crystal & symmetry & case & functional & remark & result \\
\hline
Ag$_{0.746}$Cu$_{0.254}$ & Fm$\bar{3}$m & random solid solution & r²SCAN & - & mean nearest-neighbour Cu–Cu distance 2.73 Å; avg. NN spacing (Cu–Ag) 2.80 Å; mean nearest-neighbour Ag–Ag distance 2.85 Å \\
Bi2TeS2 & R3m & S vacancy, site 3a at 0 0 0.83, in the growth that favours it most & r2SCAN+rVV10 with HSE06 band edges & further charges may be stable & ΔH$_{f}$ (E$_{F}$ = E$_{VBM}$ + E$_{g}$/2) 0.33 eV \\
cubic Hf$_{3}$N$_{4}$ & - & vanadium substitutional on Hf & HSE06 & - & (1+/0) thermodynamic transition level above the valence band edge 0.15 eV; (1+/0) thermodynamic transition level below the conduction band edge 1.79 eV; (0/1−) thermodynamic transition level above the valence band edge 0.96 eV; (0/1−) thermodynamic transition level below the conduction band edge 0.98 eV; (1−/2−) thermodynamic transition level above the valence band edge 1.83 eV; (1−/2−) thermodynamic transition level below the conduction band edge 0.12 eV \\
monoclinic SrTi(PO$_{4}$)$_{2}$(2 0 $\bar{1}$) & C2/c & a half-occupied layer of SrO$_{2}$ termination above 2 O & r²SCAN & - & position of filled surface states above the valence band edge 1.18 eV; energy separation of unfilled surface states below the conduction-band bottom 0.28 eV; mean in-plane tensile surface stress 0.5 N/m \\
InAl4Sb5 & Imm2 & neutral Al vacancy, site 4d at 0 0.4 1.0, Al-rich & r2SCAN+rVV10 & - & ΔE$_{f}$ 2.86 eV \\
B6P & R-3m & Se on P's site, in the growth that favours it most & r2SCAN with HSE06 band edges & further charges may be stable & ΔH$_{f}$ (E$_{F}$ = E$_{VBM}$ + E$_{g}$/2) 0.32 eV \\
Zr4Co2In4Sn & P2/m & (001) surface, ending in half a plane of Sn over ZrIn & r²SCAN & - & surface energy 1.21 J/m2 \\
tetragonal SrZn$_{11}$ & I4$_{1}$/amd & neutral missing Sr atom, Sr-rich growth conditions & r²SCAN & - & defect formation energy without geometry optimisation 3.17 eV \\